First-principles data

Compound  Space group  Case  Functional  Remark  Result
Co-Pd-Ni compound Co2Pd2Ni5  C2/m, #12  -  r²SCAN  -  density of states within about 0.4 eV of the Fermi level 0.972 states/eV per atom; spin polarisation near the Fermi level -73.33 %; shear modulus (Hill average) 79.42 GPa; Young's modulus (Hill average) 210.8 GPa; largest spin moment on one atom 2.113 μB; Poisson's ratio (Hill average) 0.327
barium palladium nitride BaPdN  P4_2/mmc, #131  neutral missing nitrogen atom (VN), 24 atoms per supercell  r2SCAN+SOC  -  density of states within about 0.4 eV of the Fermi level 0.520 states/eV per atom
A15 Mo3Pt  Pm-3n, #223  gallium dopant on a molybdenum site (GaMo), sublattice concentration 1/24  GGA-PBEsol  -  density of states within about 0.4 eV of the Fermi level 0.958 states/eV per atom
Fe6IrGa  R-3m  Hg substituting for Ga, 1 in 4  GGA-PBEsol  -  density of states within about 0.4 eV of the Fermi level 0.844 states/eV per atom; spin polarisation near the Fermi level -18.90 %; net spin moment of the cell 60.37 μB; largest spin moment on one atom 2.571 μB
yttrium zinc nitride Y4ZnN3  P6_3/mmc, #194  -  BEEF-vdW  -  density of states within about 0.4 eV of the Fermi level 0.436 states/eV per atom
Mg-Ga-Sn compound Mg14GaSn  P-6m2, #187  neutral missing magnesium atom (VMg) (next to 2 Ga and 10 Mg), 32 atoms per supercell  GGA-PBEsol  -  density of states within about 0.4 eV of the Fermi level 0.424 states/eV per atom
MgZn4  C2/m  Ga substituting for Zn (site 1 of 2), 1 in 24  DFT-LDA  doubtful  density of states within about 0.4 eV of the Fermi level 0.296 states/eV per atom
Ti-Ag-Au compound Ti4Ag3Au3  Cmmm, #65  -  GGA-PBEsol  -  density of states within about 0.4 eV of the Fermi level 0.982 states/eV per atom; spin polarisation near the Fermi level 10.22 %; largest spin moment on one atom 0.468 μB
Zr2Si  I4/mcm  Ti substituting for Si, 1 in 8  HSE03  -  density of states within about 0.4 eV of the Fermi level 0.619 states/eV per atom
TiMo5Al2  R-3m  -  GGA-PBEsol  -  density of states within about 0.4 eV of the Fermi level 1.111 states/eV per atom
titanium platinum telluride TiPtTe4  P-3m1, #164  -  r2SCAN+SOC  -  density of states within about 0.4 eV of the Fermi level 0.472 states/eV per atom
Sc-Ta-Fe compound ScTaFe4  F-43m, #216  neutral tantalum-on-scandium antisite (TaSc), 24 atoms per supercell  GGA-PBEsol  -  density of states within about 0.4 eV of the Fermi level 1.041 states/eV per atom; spin polarisation near the Fermi level -12.33 %; net spin moment of the cell 23.63 μB; largest spin moment on one atom 1.721 μB